Simulation summary

- Ca3AgAl3Sn2 (P-62m): DFT-PBEsol bulk modulus B 56 GPa
- CsH2I (Pmmn): DFT (r2SCAN) E_form -0.93 eV per atom